compound; space group; functional; result
Sr2ScPd3Sb4 (strontium scandium palladium antimonide); #115; r2SCAN; bulk modulus B0 75 GPa
FeTiTaO6 (iron titanium tantalum oxide); #102; r2SCAN+U; "avg. Bader charge (Fe) 1.99 e; avg. Bader charge (Ti) 2.43 e; avg. Bader charge (Ta) 3.05 e; avg. Bader charge (O) -1.25 e"
BaI3 (barium iodide); #2; r2SCAN+rVV10; "formation energy relative to the convex hull 73 meV atom⁻¹; cohesive energy 3.14 eV per atom; density 4.59 g cm⁻³; energy of formation including the spin-orbit interaction -1.485 eV per atom"
Cr2S2BrCl; #25; r2SCAN+rVV10; saturation magnetisation μ_0M_s 0.55 T
Cu2MgF8 (copper magnesium fluoride); #14; r2SCAN; "electron effective mass me* at 26° to [101] 1.0 m0; electron effective mass me* at 12° to [10−1] 2.2 m0; electron effective mass along the b axis 34 m0"
BaGa2Si2O8; C2/c; r2SCAN + SOC; "magnitude of the valence-band spin splitting 0.00 meV; spin-splitting parameter α of the valence band 0.00 eV Å; conduction-band spin splitting 0.00 meV; spin-splitting strength α in the conduction band 0.00 eV Å"
PtAgAu6; P4/mmm; r2SCAN; "ε′(633 nm) -9.1; ε″(633 nm) 11"
alluaudite-type Na2MnFe2P3O12; -; r2SCAN+U; "formation energy relative to the convex hull 0.0 meV atom⁻¹; density 3.72 g cm⁻³"
RbTlThBr6; P-31c; HSE06; "theoretical minimum direct band gap 4.52 eV; theoretical E_gap with SO coupling 4.28 eV; theoretical smallest direct gap including spin–orbit coupling (SOC) 4.33 eV"
Hf2ZrAlN (hafnium zirconium aluminum nitride); #63; r2SCAN; bulk modulus B0 158 GPa
Mg4Au5Sn intermetallic; #123; r2SCAN; "NN Mg–Au separation 2.80 Å; NN Au–Sn separation 3.06 Å"
SmTiGe (samarium titanium germanide); #139; r2SCAN; "imaginary dielectric function ε2 (interband only) at 3 eV 13; imaginary dielectric function ε2 (interband only) at 5 eV 8.6"
Pt6Pd2LaCaB2; #191; r2SCAN; cell volume per atom 16 Å³ per atom
Na4Cu3FeO8 (sodium copper iron oxide); #166; r2SCAN+U shifted to the HSE06 gap; "no(589 nm) 2.84; c-axis refractive index at 589 nm 2.30"
C14H14O4; #2; r2SCAN+rVV10; electron effective mass m* 16.00 m0
Hf3Fe8Zn intermetallic; #160; r2SCAN; "first-neighbor distance r(Fe–Fe) 2.45 Å; NN Hf–Fe separation 2.82 Å; NN Fe–Zn separation 2.84 Å"